Simulation summary

[r²SCAN] Al2GeS in I-42d (remark: signs depend on the cell's orientation): Pockels coefficient r63 = 1.95 pm/V, Pockels coefficient r41 = 1.59 pm/V
[r²SCAN] Nd(HCO2)3 in R3m, No. 160 (remark: signs depend on the cell's orientation): Pockels coefficient r22 = -2.67 pm/V, Pockels coefficient r51 = -1.81 pm/V, Pockels coefficient r33 = 1.11 pm/V, Pockels coefficient r13 = -0.74 pm/V